DFT results

monoclinic HfO2 (P21/c), P on O's site, on the O site with 4 Hf neighbours at a mean 2.20 Å, net spin 0 μB at charge +3 and 1 μB at charge +2, in a metastable form at charge +2; HSE06 (remark: it has rearranged away from the named sites; one charge is never the lowest (negative U); the host also self-traps holes; such values missed their lab check); PL FWHM (0 K, hole capture, initial charge +2): 0.51 eV